Calculated properties

| formula | space group | system | functional | result |
|---|---|---|---|---|
| hexagonal ScAuSi | P-62m | - | DFT (PBE) | average DOS within approximately ±0.4 eV of the Fermi level 0.271 states/eV per atom |
| rhombohedral Li4Ag2InBi(11-20) slab | R3m | 11.6 Å film | PW91 | work function Φ 3.79 eV |